First-principles data

Calculations on AsBaCaIn2P (space group C2/m, monoclinic) with TASK yield a mean electron mass of 0.40 m_e. Calculations on the beryllium zinc cadmium selenide BeZn2CdSe4 (space group P-42m, tetragonal) with DFT (r2SCAN) yield a mean electron mass of 0.15 m_e. With DFT (PBEsol), we obtain for CdCu2SSe2SiTe (space group Cm, monoclinic) a mean electron mass of 0.08 m_e. Calculations on AsGaO2S (space group P4mm, tetragonal) with DFT (PBEsol) yield a mean electron mass of 0.26 m_e. Calculations on the francium ruthenium fluoride FrRuF6 (space group R-3m, rhombohedral) with DFT (PBEsol) (remark: doubtful) yield a mean electron mass of 5.03 m_e. Calculations on the barium strontium magnesium phosphide BaSr3Mg2P4 (space group Cm, monoclinic) with DFT (r2SCAN) yield a mean electron mass of 0.44 m_e. Calculations on BaSr3H4P4 (space group Imm2) with DFT (PBEsol) yield a mean electron mass of 0.57 m_e. Calculations on Cu3S5Sc3Se (space group P31m, trigonal) with DFT (PBEsol) (remark: doubtful) yield a mean electron mass of 1.32 m_e. Calculations on LiHTe (space group Ama2) with DFT (PBEsol) (remark: doubtful: two programs disagree under PBEsol) yield a mean electron mass of 0.87 m_e. Calculations on the rubidium magnesium indium fluoride RbMgInF4 (space group I4mm, tetragonal) with DFT (r2SCAN) yield a mean electron mass of 0.61 m_e. Calculations on Ca3N2OZn (space group P4/mmm, tetragonal) with DFT (LDA) yield a mean electron mass of 1.02 m_e. With r²SCAN+rVV10, we obtain for Cd6HgS6Se (space group R3m) a mean electron mass of 0.11 m_e. With BLYP, we obtain for the cesium silver magnesium telluride CsAgMgTe2 (space group I-4m2, tetragonal) a mean electron mass of 0.18 m_e. With DFT (LDA), we obtain for Cu2Ga2STe3 (space group C2, monoclinic) a mean electron mass of 0.05 m_e. Calculations on the sodium mercury telluride Na2HgTe2 (space group I4/mmm, tetragonal) with DFT (LDA) yield a mean electron mass of 0.22 m_e. Calculations on ZnGe4O9 (space group C2) with DFT (PBEsol) yield a mean electron mass of 0.27 m_e.